Within PBEsol+DMFT, a substitutional copper impurity at the nickel site (11-fold site) in Ni$_5$MnP (#123) (on 1 of 20 sublattice sites) is found to have a long-time d-shell moment in the paramagnet (maximum over sites) of 3.687 Bohr magnetons and a largest instantaneous d-shell moment m$_{inst}$ of 3.817 Bohr magnetons.
W2MoS6 (P1) was studied in PBEsol+DMFT, where its long-time d-shell moment in the paramagnet (maximum over sites) equals 0.056 Bohr magnetons and its largest instantaneous d-shell moment m$_{inst}$ equals 1.724 Bohr magnetons.
CoRh (#141) was studied in PBEsol+DMFT, where its long-time d-shell moment in the paramagnet (maximum over sites) equals 0.732 Bohr magnetons, its largest instantaneous d-shell moment m$_{inst}$ equals 1.654 Bohr magnetons and its m*/m$_{band}$ equals 1.922.
Within PBEsol+DMFT, the (010) surface of MnFe4 (Fmmm) (3.9 Å film) is found to have a long-time d-shell moment in the paramagnet (maximum over sites) of 2.055 Bohr magnetons and a largest instantaneous d-shell moment m$_{inst}$ of 2.543 Bohr magnetons.